DFT results

Crystal & Symmetry & Theory & Volume per atom [Å³ per atom] \\
\hline
intermetallic Nb$_2$NiAl$_8$ & #123 & MACE-MPA-0 (machine-learned potential) & 15.4 \\
Ti$_4$NiGaC$_2$ (titanium nickel gallium carbide) & #187 & DFT-PBEsol & 12.6 \\